First-principles data

When a neutral Al-on-As antisite (site 4 of 4) in Ga3Al2PAs4 [P1] (30-atom cell, from the pure elements) is calculated with r²SCAN+rVV10 (remark: doubtful: it includes the strain energy of another functional's geometry), the defect formation enthalpy ΔHf is 2.96 eV.
When the neutral Cu(i) defect in BaCu2O3 [Cmmm] (36-atom cell, μi = μi(pure element)) is calculated with SOGGA11 (remark: doubtful: it includes the strain energy of another functional's geometry), the defect formation enthalpy ΔHf is 1.12 eV.
When the neutral W(Pd) defect in WPd12 [Im-3] (supercell of 26 atoms, under tungsten-rich conditions) is calculated with r²SCAN+SOC (remark: doubtful: it includes the strain energy of another functional's geometry), the defect formation enthalpy ΔHf is 0.36 eV.
When the neutral Ar(i) defect in BaN3Cl [P21/m] (30-atom cell, μi = μi(pure element)) is calculated with SevenNet-0 (machine-learned potential), the defect formation enthalpy ΔHf is 0.74 eV.